DFT results

With r2SCAN+rVV10, we obtain for an Al(100)/NaMgAs(001) junction a minimum interfacial distance of 2.64 Å and a potential step due to the interface dipole of 2.15 eV.
Calculations on a TiN(100)/CaPtO₃(001) junction, coincidence cell 2 with r2SCAN+rVV10 yield a minimum interfacial distance of 1.75 Å.
Calculations on a Pt₆Si₅(001)/rhombohedral GeTe(112̄0) junction with r2SCAN+rVV10 yield a minimum interfacial distance of 2.46 Å and a potential step due to the interface dipole of 0.474 eV.
Calculations on a TiN(100)/BaS(100) junction with r2SCAN+rVV10 yield a minimum interfacial distance of 2.88 Å and a potential step due to the interface dipole of 0.634 eV.
With r2SCAN+rVV10, we obtain for a V(100)/MgO(100) junction, coincidence cell 2 a minimum interfacial distance of 2.17 Å and a potential step due to the interface dipole of 2.24 eV.
Calculations on a Ta(110)/ZnPtF₆(011̄2) junction with r2SCAN+rVV10 yield a minimum interfacial distance of 2.06 Å and a potential step due to the interface dipole of -1.65 eV.
With r2SCAN+rVV10, we obtain for a Li(100)/RuGe(100) junction a minimum interfacial distance of 2.46 Å and a potential step due to the interface dipole of -1.62 eV.
Calculations on an Al(100)/Sr₃Ti₂O₇(001) junction with r2SCAN+rVV10 yield a minimum interfacial distance of 1.81 Å and a potential step due to the interface dipole of 2.91 eV.
With r2SCAN+rVV10, we obtain for a NbTe₂(201̄)/RbNdO₂(0001) junction a minimum interfacial distance of 3.75 Å and a potential step due to the interface dipole of 3.24 eV.
With r2SCAN+rVV10, we obtain for a LiF(100)/Si(111) junction, coincidence cell 2 a minimum interfacial distance of 1.80 Å.
Calculations on a CoSi₂(110)/B₆O(011̄2) junction with r2SCAN+rVV10 yield a minimum interfacial distance of 1.85 Å and a potential step due to the interface dipole of 0.309 eV.
With r2SCAN+rVV10, we obtain for a Mn₂Au(001)/Bi₂MgO₆(100) junction a minimum interfacial distance of 1.88 Å and a potential step due to the interface dipole of -2.87 eV.
With r2SCAN+rVV10, we obtain for I4/mmm HfH2(101) on I-42d AgAlTe2(101), fit 2 a minimum interfacial distance of 2.38 Å and a potential step due to the interface dipole of -0.361 eV.
Calculations on a Mg(101̄1)/TiO₂(100) [P4₂/mnm] junction with r2SCAN+rVV10 yield a minimum interfacial distance of 1.96 Å and a potential step due to the interface dipole of -1.61 eV.
Calculations on an Ag(100)/LaN(100) junction with r2SCAN+rVV10 yield a minimum interfacial distance of 2.40 Å and a potential step due to the interface dipole of 1.89 eV.
With r2SCAN+rVV10, we obtain for a NbRu(110)/WSe₂(0001) junction a minimum interfacial distance of 2.60 Å and a potential step due to the interface dipole of 0.0778 eV.
Calculations on an Au(110)/Gd₂Ti₂O₇(110) junction with r2SCAN+rVV10 yield a minimum interfacial distance of 2.24 Å and a potential step due to the interface dipole of 1.09 eV.
Calculations on Fm-3m Pt(111) on I41/amd TiO2(101), fit 2 with r2SCAN+rVV10 yield a minimum interfacial distance of 2.08 Å and a potential step due to the interface dipole of 0.402 eV.
Calculations on an YSe(100)/TiSi₂(010) [Cmcm] junction with r2SCAN+rVV10 yield a minimum interfacial distance of 2.77 Å and a contact potential across the interface of -2.31 eV.
Calculations on a BiSe₂(100)/Ge(100) junction with r2SCAN+rVV10 yield a minimum interfacial distance of 2.48 Å and a potential step due to the interface dipole of 0.266 eV.
With r2SCAN+rVV10, we obtain for a LiPb(112̄0)/SrIn₂P₂(101̄0) junction, coincidence cell 4 a minimum interfacial distance of 2.67 Å and a potential step due to the interface dipole of 0.229 eV.
Calculations on a ZrNi₃(101̄0)/XeF₂(101) junction with r2SCAN+rVV10 yield a minimum interfacial distance of 1.92 Å and a potential step due to the interface dipole of -1.23 eV.
Calculations on an IrGe(001)/Ga₂AsP(001) [zincblende (100)] junction with r2SCAN+rVV10 yield a minimum interfacial distance of 2.36 Å and a potential step due to the interface dipole of 0.0924 eV.
Calculations on a Cu(110)/Cd₂GeAs₄(001) junction with r2SCAN+rVV10 yield a minimum interfacial distance of 2.38 Å and a potential step due to the interface dipole of 0.0504 eV.
Calculations on Cmcm ScSi(001) on Fd-3m LaNi2(100), fit 4 with r2SCAN+rVV10 yield a minimum interfacial distance of 2.25 Å.
With r2SCAN+rVV10, we obtain for a TiN(100)/BaZrO₃(100) junction, coincidence cell 2 a minimum interfacial distance of 2.19 Å and a potential step due to the interface dipole of 0.679 eV.
With r2SCAN+rVV10, we obtain for Pnma NiSi(001) on Cmc21 Si2N2O(110) a minimum interfacial distance of 1.75 Å and a potential step due to the interface dipole of -0.180 eV.
With r2SCAN+rVV10, we obtain for a W₅Si₃(100)/Sc₂O₃(100) junction a minimum interfacial distance of 1.91 Å and a potential step due to the interface dipole of 2.46 eV.
Calculations on an In(101)/rhombohedral GeTe(112̄0) junction with r2SCAN+rVV10 yield a minimum interfacial distance of 2.74 Å and a potential step due to the interface dipole of -0.634 eV.
With r2SCAN+rVV10, we obtain for a TaN(101̄1) [P6̄m2]/As₂Te₃(100) junction, coincidence cell 2 a minimum interfacial distance of 2.66 Å and a potential step due to the interface dipole of -0.302 eV.
Calculations on P63/mmc Ti(0001) on I-4m2 KGa3(110) with r2SCAN+rVV10 yield a minimum interfacial distance of 2.65 Å and a potential step due to the interface dipole of 1.71 eV.
With r2SCAN+rVV10, we obtain for a NiGe(001)/cubic C(100) junction a minimum interfacial distance of 1.91 Å and a potential step due to the interface dipole of -1.29 eV.